Calculated properties

monoclinic Nb2As3P in Cm, no. 8
functional: GGA-PBEsol
lowest zone-center optical phonon frequency (negative if imaginary): 132.2 1/cm

hexagonal ScGa3C3 in P-6m2, no. 187, (11-20) surface plane, 3.4 Å thick film
functional: r²SCAN
electron work function: 3.9 eV